DFT results

We ran DFT-r2SCAN on a Zn atom (bonded to 4 O; 3.90 Å from the defect) at an O vacancy holding two H (charge 0; as two H on metals; the missing O was bonded to 4 Zn; nearest metals Zn at 1.7 Å, Zn at 2.0 Å, Zn at 2.5 Å, Zn at 3.1 Å and Zn at 3.4 Å) in amorphous In-Zn oxide (In:Zn = 1:3) (remark: not checked against measurements; a learned potential made the glass; includes a lasting rearrangement of the glass; with the core hole its sign may differ) and found that its ΔE_B(Zn 1s, initial state) with respect to the pristine-film Zn average is 0.34 eV and its change in the atom's initial-state Zn 1s binding energy on introducing the defect is 0.01 eV.